DFT results

| Formula | Symmetry | System | Method | E_f [eV per atom] |
|---|---|---|---|---|
| tetragonal Tl2PoSe4 | No. 122 | - | r2SCAN+rVV10 | -0.2 |
| rhombohedral TaMg2LuO6 | No. 146 | - | r²SCAN | -3.3 |
| monoclinic LiKSi2O5 | No. 4 | - | GGA-PBE | -2.6 |
| tetragonal NbCs2SeCl5 | No. 107 | - | HSE06 | -1.7 |
| β-tin Si | I41/amd | - | GGA-PBE | 0.3 |
| YFe3 | Pm-3m | - | r²SCAN | 0.4 |
| CsAg2BaTe4 | I4mm | no spin | r2SCAN+rVV10 | -0.9 |
| tetragonal Al2MgSiAs4 | No. 82 | - | r²SCAN | -0.5 |
| Cs2LiVS4 | Fddd | - | r²SCAN | -1.4 |
| SrAgSi3 | I4mm | - | r²SCAN | -0.2 |
| orthorhombic ZnIr3K2P4 | No. 21 | spin polarisation off | r²SCAN | -0.5 |
| TlCaI3 | Cmcm | - | GGA-PBE | -1.2 |